{"formula": "K2SnCl6", "sg": "Fm-3m", "case": "+1.2% uniaxial strain along [110]", "xc": "DFT (LDA)", "conduction-band effective mass [m₀]": 0.37}
{"formula": "SnPbO₂", "case": "freestanding sheet, uniaxially strained in-plane by +2%, normal to a shortest lattice vector", "xc": "DFT (LDA)", "remark": "doubtful: the k-points may have missed a band edge, or a crossing of bands", "conduction-band effective mass [m₀]": 0.62}
{"formula": "Ga₂PAs", "sg": "Pmn2₁, #31", "case": "(001) in-plane biaxial strain of -2%", "xc": "DFT-r2SCAN", "remark": "doubtful: the k-points may have missed a band edge, or a crossing of bands", "conduction-band effective mass [m₀]": 0.50}
{"formula": "Mo2SSe3", "sg": "P-3m1", "xc": "r²SCAN+rVV10", "conduction-band effective mass [m₀]": 0.64}